Simulation summary

| crystal | system | method | remark | result |
|---|---|---|---|---|
| (010) surface of YF3 | reaction Y(HCOO)3* → Y vacancy + Y(HCOO)3(g) at a top Y atom (originally bonded to 8 F), 1.66 nm² cell | rev-vdW-DF2//r2SCAN+rVV10 | not checked against measurements; a state may be metastable | energy cost of releasing the etch product from the surface into the gas phase 5.35 eV |
| bulk GaSb (F-43m) in which 3.12% of the gallium sites are occupied by lead (impurity density 5.5×10²⁰ cm⁻³) | periodic array of neutral dopants, at the undoped r2SCAN+rVV10 lattice, no spin-orbit coupling | LAK on r2SCAN geometries | not checked against measurements; its carriers are neither clearly free nor bound | energy of the L valley above the CBM (undoped) 0.126 eV; doping-induced shift of the L valley relative to the conduction band edge -0.012 eV; energy of the Δ valley (0.81 of the way from Γ to X) above the conduction band minimum in the undoped host 0.455 eV; Δ(E_valley − Ec), doped minus undoped, for the CB valley at 0.81 of Γ→X 0.015 eV |
| bare Ag(111) surface | ordered monolayer of the sulfonic acid C10H5F17O3S (R-SO3H → RSO3* + ½ H2, R = 1H,1H,2H,2H-perfluorodecyl), 2.32 molecules per nm², 1 per cell | BEEF-vdW on rev-vdW-DF2 geometries | not checked against measurements | reaction energy per molecule relative to the uncoated surface and gas-phase molecules (negative = favorable) -1.36 eV; φ (uncoated substrate) 4.65 eV |
| A-type La2O3 | yttrium replacing lanthanum (Y_La), charge -1, spin 1/2, about Cs symmetry, nucleus: La with 7 O at 2.37 to 2.86 Å, with the most spin | r2SCAN on HSE06 geometries | hardly checked against measurements for such a metal; the defect's images may have set the spin's place; the orbital term is left out, and may be large; the isotropic part lacks core polarization | ¹³⁹La Fermi contact hyperfine coupling -4.30 MHz; anisotropic ¹³⁹La hyperfine coupling constant b (A∥ = a + 2b) 4.73 MHz |